TiV2N in P4/nmm / r2SCAN / D(E) averaged from about 0.4 eV below to about 0.4 eV above EF: 0.770 states/eV per atom
VWGeSi3 in Amm2, neutral Va_Ge center, 36 atoms/cell / rev-vdW-DF2 / D(E) averaged from about 0.4 eV below to about 0.4 eV above EF: 0.441 states/eV per atom
Ni3RuCo4Si3Ge in Pm / r2SCAN / D(E) averaged from about 0.4 eV below to about 0.4 eV above EF: 0.515 states/eV per atom / spin polarization around the Fermi energy: -27.78 % / largest local spin magnetic moment μ_spin: 1.355 μ_B / ΔE_mix vs. Pm Ru4Co4Si3Ge and Pm Ni4Co4Si3Ge: -20.78 meV/atom
Ti2NbSi6 in C222 / HSE06 / D(E) averaged from about 0.4 eV below to about 0.4 eV above EF: 0.249 states/eV per atom
Hf2Ni9Sn in P4/mmm, neutral Hf vacancy, 48-atom cell / r2SCAN / D(E) averaged from about 0.4 eV below to about 0.4 eV above EF: 0.788 states/eV per atom
TaNbWMo in Cmm2, neutral Ta_W center, 36 atoms/cell / OFR2 (remark: doubtful) / D(E) averaged from about 0.4 eV below to about 0.4 eV above EF: 0.746 states/eV per atom
Ti5GaSi2 in I4/mcm / LDA / D(E) averaged from about 0.4 eV below to about 0.4 eV above EF: 1.127 states/eV per atom
CuMnNiGeO6 in R3 / r2SCAN (remark: not the ground state) / D(E) averaged from about 0.4 eV below to about 0.4 eV above EF: 0.239 states/eV per atom / spin polarization around the Fermi energy: -95.39 % / largest local spin magnetic moment μ_spin: 2.856 μ_B
Ca4Mg6ZnIn3 in P1 / r2SCAN / D(E) averaged from about 0.4 eV below to about 0.4 eV above EF: 0.491 states/eV per atom / ΔE_mix vs. C2/m Ca2Mg3Zn2 and C2/m Ca2Mg3In2: 2.226 meV/atom
Y6SiS5 in C2/m / WC / D(E) averaged from about 0.4 eV below to about 0.4 eV above EF: 0.380 states/eV per atom
BaPd3Ga4 in P4/mmm / SOGGA / D(E) averaged from about 0.4 eV below to about 0.4 eV above EF: 0.455 states/eV per atom
Rh / vdW-DF / D(E) averaged from about 0.4 eV below to about 0.4 eV above EF: 1.423 states/eV per atom
SrMgCu2 in P63/mmc, neutral C interstitial, 32-atom cell / HSE06 / D(E) averaged from about 0.4 eV below to about 0.4 eV above EF: 0.395 states/eV per atom
Ti2Ag in I4/mmm, Y_Ti center, substitution level 1/18 / r2SCAN / D(E) averaged from about 0.4 eV below to about 0.4 eV above EF: 0.674 states/eV per atom
Sr5RhAg2 in P-1, Au_Rh center, substitution level 1/4 / HSE06 / D(E) averaged from about 0.4 eV below to about 0.4 eV above EF: 0.542 states/eV per atom
YNiP2 in I-4m2 / LDA / D(E) averaged from about 0.4 eV below to about 0.4 eV above EF: 0.340 states/eV per atom